Computed values

| crystal | symmetry | case | functional | remark | quadrupolar coupling constant CQ of ¹¹⁵In [MHz] | quadrupolar asymmetry parameter ηQ | Voronoi atomic spin population ρ [electrons] | PAW-sphere s spin population of the atom [electrons] | local p-channel spin population (PAW-sphere projection) [electrons] | Nd↑ − Nd↓ in the atom's PAW sphere [electrons] |
|---|---|---|---|---|---|---|---|---|---|---|
| bixbyite indium oxide | Ia3̄, cubic | vacant In site, charge +1, spin 1, on the In site with 6 O at a mean 2.19 Å, about C1 symmetry, nucleus: In with 5 O at 2.10 to 2.19 Å, 4.58 Å from the atom with the most spin, mean of 2 alike | HSE06 hybrid DFT | a lower, rearranged state exists; the state is in doubt | 292 | 0.22 | -0.001 | -0.001 | -0.001 | 0.001 |